DFT results

* SrTiO3 in the perovskite structure with 4 Ca and 4 Hf substituting for Sr and Ti, respectively, per 8 f.u., single SQS, zero stress, space group P1, pseudocubic axes with a ≤ b ≤ c: PBEsol (remark: not checked against measurements) lattice parameter along the a axis 3.937 Å, unit-cell edge length b 3.945 Å, lattice parameter c 3.951 Å, V_cell/Z 61.36 Å^3
* perovskite CaTiO3 supercell of 8 formula units with 1 Ti replaced by Mg and another 1 by W, most stable configuration found, fully relaxed, P1 symmetry, pseudocubic a ≤ b ≤ c: r2SCAN+rVV10 (remark: not checked against measurements) lattice parameter along the a axis 3.814 Å, unit-cell edge length b 3.826 Å, lattice parameter c 3.831 Å, V_cell/Z 55.90 Å^3, average cation–anion–cation bond angle between linked octahedra 153.4 degrees, maximum deviation from 90° of the angles between lattice vectors 1.2 degrees
* rock salt AlN with Sr on 4.17% of the cation sites and Ti on 4.17% of the cation sites, stress-free, one quasi-random Al44Sr2Ti2N48 cell: r2SCAN (remark: not checked against measurements) cell parameter a 4.115 Å
* calcium and silicon co-doped AlN, hexagonal BN-like polymorph with planarity enforced, 16.7% and 16.7% of cation sites respectively, epitaxially strained to the (0001) plane of the wurtzite phase at 0% biaxial strain, single Al32Ca8Si8N48 SQS: PBEsol (remark: not checked against measurements) cell parameter a 3.187 Å, lattice constant c 4.638 Å
* rutile-structured TiO2 with 1 boron substituted for titanium and 1 interstitially incorporated hydrogen per 16 formula units, most stable configuration found, cell and ions fully relaxed, P1 symmetry, ideal rutile axes (a ≤ b): LDA (remark: not checked against measurements; the rutile cell can't hold a distortion that may lower it) lattice parameter along the a axis 4.538 Å, unit-cell edge length b 4.597 Å, lattice parameter c 2.904 Å, V_cell/Z 30.29 Å^3, maximum deviation from 90° of the angles between lattice vectors 0.3 degrees
* Hf0.5Zr0.5O2 (polar orthorhombic, No. 29) doped with Y and V on 9.38% and 9.38% of the cation sites respectively, zero pressure, one Hf13Zr13Y3V3O64 SQS: r2SCAN (remark: not checked against measurements; the polar phase is strongly distorted) cell parameter a 5.355 Å, cell parameter b 5.053 Å, lattice constant c 5.099 Å
* rock-salt AlN co-doped with 16.7 at.% Mg and 16.7 at.% Ge (cation basis), zero pressure, one Al32Mg8Ge8N48 SQS: r2SCAN (remark: not checked against measurements) cell parameter a 4.102 Å
* rock-salt ZnS doped with 41.7 at.% Ca (cation basis), zero pressure, one Zn28Ca20S48 SQS: LDA (remark: not checked against measurements) cell parameter a 5.307 Å
* rock-salt AlN co-doped with 8.33 at.% B and 8.33 at.% Gd (cation basis), zero pressure, one Al40B4Gd4N48 SQS: LDA (remark: not checked against measurements) cell parameter a 4.137 Å
* rock salt ZnO with Se on 8.33% of the anion sites, Zn48O44Se4 supercell, zero stress: r2SCAN (remark: not checked against measurements) cell parameter a 4.431 Å
* barium-doped Hf0.5Zr0.5O2 in the polar Pca2_1 phase, Ba on 6.25% of cation sites with compensating V_O on 3.12% of O sites, (111)-oriented film at 0% biaxial strain, single Hf15Zr15Ba2O62 special quasirandom structure: r2SCAN+rVV10 (remark: not checked against measurements) cell parameter a 5.297 Å, cell parameter b 5.034 Å, lattice constant c 5.118 Å
* layered hexagonal Al0.67Sc0.33N (layers constrained to be planar) co-doped with 4.17% Zn on the cation sublattice and 4.17% O on the anion sublattice, zero pressure, one Al30Sc16Zn2N46O2 SQS: r2SCAN+rVV10 (remark: not checked against measurements) cell parameter a 3.427 Å, lattice constant c 4.313 Å
* anatase TiO2 with 4 P for Ti and 1 Ti vacancy in 12 formula units, lowest arrangement found, stress-free, space group P1, the ideal anatase cell's axes a ≤ b: PBEsol (remark: not checked against measurements; the anatase cell is partly reconstructed) lattice parameter along the a axis 3.527 Å, unit-cell edge length b 3.782 Å, lattice parameter c 10.378 Å, V_cell/Z 34.53 Å^3, maximum deviation from 90° of the angles between lattice vectors 2.9 degrees
* rock salt Al0.67Sc0.33N with Mg on 4.17% of the cation sites and Si on 4.17% of the cation sites, stress-free, one quasi-random Al28Sc16Si2Mg2N48 cell: LDA (remark: not checked against measurements) cell parameter a 4.179 Å
* rock-salt GaN co-doped with 33.3 at.% Ca and 16.7 at.% Nb (cation basis), zero pressure, one Ga24Ca16Nb8N48 SQS: LDA (remark: not checked against measurements) cell parameter a 4.512 Å
* sphalerite-type Zn0.67Mg0.33O with Be occupying 4.17% of the cation sublattice, zero pressure, one Zn30Mg16Be2O48 SQS: r2SCAN+rVV10 (remark: not checked against measurements) cell parameter a 4.508 Å